First-principles data

Within r2SCAN meta-GGA, a Si vacancy near the interface of SiO2 on Si0.75Ge0.25(110) strained to Si (2.9 Å into the Si0.75Ge0.25 from interface 1, at a site bonded to 2 Ge + 2 Si, Fermi level at the VBM of Si0.75Ge0.25, against Si) (remark: one site in one model; includes a wider rearrangement of the stack; its rebonding leaves an atom further out short of a bond; not converged with the cell's size; not checked against measurements) is found to have an E_form(q = +1) of 3.18 eV and an E_form(q = 0) of 2.84 eV. Within harmonic transition-state theory on r2SCAN+rVV10//rev-vdW-DF2, AlH(CH3)2Cl* → AlH(CH3)Cl* + CH3* on the Al/Cu-terminated θ-CuAl2(101) surface (remark: the same calculation in rev-vdW-DF2 missed its lab check on barriers; a bond is so stretched that an adsorbate may be little more than its pieces; the barrier may be far too high, as the path may not begin at the reactant's lowest pose) is found to have a log₁₀ of the forward rate constant kf (s⁻¹) at 200 °C of 0.7, a log₁₀ of the forward rate constant kf (s⁻¹) at 300 °C of 2.7 and a log₁₀ of the forward rate constant kf (s⁻¹) at 400 °C of 4.2. An In atom (bonded to 5 O; to 6 O without the defect; 3.22 Å from the defect) at interstitial H (charge -1; as a hydroxyl; nearest metals In at 2.5 Å, In at 2.6 Å, In at 2.7 Å, In at 2.8 Å and In at 2.9 Å) in non-crystalline In2O3 was studied in HSE06 on r2SCAN geometries (remark: such values missed their lab check, which had only other elements; a learned potential made the glass; it may ionize in a larger cell; metals trap two of the electrons, and in HSE06 such forms are almost never as stable as charge +1; includes a lasting rearrangement of the glass), where its ¹¹⁵In NMR quadrupolar coupling parameter C_Q equals 228 MHz. Within HSE06-D3(BJ)//r2SCAN+rVV10, the etch step (*N)2SiF2 + HF(g) + HF(g) → (*N)SiF3 + *NH + HF(g) (HF breaking the Si-N back bond, with a second HF as the proton's relay; once the site has reacted with 1 HF) on amorphous Si3N4 with 4.3 NH2 and 4.3 NH per nm² (at the Si that starts bonded to F at 1.59, F at 1.61, N at 1.73 and N at 1.75 Å, whose 1.73 Å bond breaks, 1.16 nm² cell) (remark: not checked against measurements; a better way to the gas may need less; its edge-sharing tetrahedra may be unusually reactive; one patch of a glass that a learned potential made; one site of one small amorphous model; the surface is metastable, as it has a lower form) is found to have a desorption energy of the gas-phase product of 0.72 eV. A C atom (in C2H6N; bonded to 3 H and N; C-N 1.45 Å; one of 2 alike) of reacted Sn(NMe2)4 (split into C4H12N2Sn (on Al and N), C2H6N (on Al and N) and C2H6N (on Al)) on clean AlN(10-10) (adsorbed at a surface density of 0.59 × 10¹⁴ per cm²) was studied in PBEsol ΔSCF on r2SCAN+rVV10 geometries (remark: not checked against measurements; other products may be lower), where its C 1s binding energy shift with respect to C bound to 3 H and one N in gas-phase TDMASn equals -0.43 eV. the gas-phase abstraction Ni(Me-amd)2 + H → Ni(CH3NC(CH2)NCH3)(Me-amd) + H2 (Me-amd: N,N'-dimethylacetamidinate) was studied in transition-state theory with Eckart tunneling on PBE0-D3(BJ)//ωB97X-D3(BJ) (remark: not checked against measurements), where its log₁₀[k∞(100 °C)/(cm³ molec⁻¹ s⁻¹)] equals -13.0, its log₁₀[k∞(200 °C)/(cm³ molec⁻¹ s⁻¹)] equals -12.5, its log₁₀[k∞(300 °C)/(cm³ molec⁻¹ s⁻¹)] equals -12.2 and its log₁₀[k∞(400 °C)/(cm³ molec⁻¹ s⁻¹)] equals -11.9. Within rev-vdW-DF2, the Ir(100) surface reaction between an adsorbed hfac ligand and HCOOH* that produces H(hfac)* and HCOO* (Hhfac: hexafluoroacetylacetone (enol), hfac: hexafluoroacetylacetonate) (remark: this method missed its lab check) is found to have an ETS − EIS, with the reactants adsorbed separately as the initial state of 0.16 eV. The etch step (*Ge)2(*GeH)Ge(NH2) + HCl(g) → (*Ge)2GeCl(NH2) + *GeH2 (HCl breaking the Ge-Ge dimer bond) on (2×1)-reconstructed Ge(100) surface with each dimer atom capped by a single H (simulation box with 1.28 nm² in-plane area) was studied in r2SCAN+rVV10 (remark: not checked against measurements), where its relative energy of the product (separated reactants = 0) equals -0.71 eV.